DFT results

Compound & Symmetry & Functional & Result \\
\hline
TiW$_{2}$Ge$_{6}$ (100) & C222, no. 21 & r²SCAN & surface energy per unit area 1.30 J/m2 \\
TiMnAs$_{2}$ & P$\bar{3}$m1, no. 164 & r²SCAN & bulk modulus B 90 GPa \\
Hf$_{3}$Ni$_{2}$Si$_{3}$ & Cmcm, no. 63 & r²SCAN, Reuss's bound at 300 K & r2SCAN-calculated K$_{Reuss}$ at room temperature 173.1 GPa \\
Ti(SeO$_{3}$)$_{2}$ & P2$_{1}$/c, no. 14 & HSE & calculated band gap 4.30 eV \\